Computed values

Q: What does DFT (r2SCAN) give for N at the Σ5 (001) twist grain boundary in fcc Ir (interstitial, 2.71 solute atoms per nm²)?
A: The minimum N–Ir separation is 1.93 Å, the q_Bader(N solute) is -0.90 e and the additional expansion perpendicular to the boundary plane vs. the clean boundary is 0.11 Å.